Simulation summary

| Compound | Symmetry | Case | Functional | Remark | Result |
|---|---|---|---|---|---|
| K2NiF4-type Sr₂SnO₄ | I4/mmm | point defect V_{Sr}×, under strontium-rich conditions | DFT-r2SCAN | - | defect formation energy 8.72 eV |
| trigonal MgCd₇O₈ | P3m1 | point defect Cd_{Mg} | DD-RSH-CAM | further charges may be stable | transition level ε(0/+2) measured from the VBM 0.04 eV; transition level ε(0/+2) measured down from the CBM 2.17 eV |
| monoclinic Nb₂SiTe₄ | P2₁/c | point defect Sb_{Te}, 4e site at (0.44, 0.02, 0.62), most favorable growth conditions for the defect | r2SCAN+rVV10 with HSE06 band edges | - | midgap formation energy 0.61 eV |
| monoclinic P₂S₇ | P2₁/c | (0 1 0) surface plane, S termination above S, S, S and S | r2SCAN+rVV10 | - | surface relaxation Δz of the outer S atoms (relative to the slab center, outward positive) 0.01 angstrom |
| monoclinic Sr₃Al₂P₄ | C2/c | (0 0 1) surface plane, a half-occupied layer of Sr termination above AlP, from the bulk band edges | DFT-HSE06 | - | electron affinity (EA) 1.92 eV |
| hexagonal diamond Si | - | point defect Sb_{Si}, growth conditions giving the lowest defect formation energy | r2SCAN with HSE06 band edges | - | midgap formation energy 0.90 eV |
| monoclinic Y₃VO₅(OH)₃ | P2₁/m | (0 0 1) surface plane, 2 O termination above 3 H | r2SCAN+U | - | computed E_g,surf 1.69 eV |
| BaTb2S4 | Pnma | Cr on Tb's site | DFT-HSE06 | 4f levels left out | transition level ε(−1/0) measured from the VBM 2.04 eV; transition level ε(−1/0) measured down from the CBM 0.54 eV |
| tetragonal NbP₂S₈ | P4̄n2 | (1 0 1) surface plane, a half-occupied layer of S termination above S and, on the other side, a half-occupied layer of S termination above P | DFT-r2SCAN | - | surface energy averaged over both terminations 0.16 J m⁻²; energy separation of unfilled surface states below the conduction-band bottom 1.11 eV; half the trace of the mean surface stress tensor (tensile positive) 0.0 N/m |
| Ba₀.₃₅Ca₀.₆₅MoO₄ | I4₁/a | random substitutional alloy | DFT-r2SCAN | - | formation energy from the elements -2.73 eV/atom |
| monoclinic Ca₅Si₂O₈(CO₃) | P2₁/c | point defect V_{O}, Wyckoff position 4e at (0.03, 0.15, 0.62) | r2SCAN with HSE06 band edges | further charges may be stable | transition level ε(0/+1) measured from the VBM 3.38 eV; transition level ε(0/+1) measured down from the CBM 3.02 eV |
| cubic PdAsSe | P2₁3 | (2 1 0) surface plane, Se termination above a half-occupied layer of Pd and As | DFT-r2SCAN | - | work function φ 5.07 eV |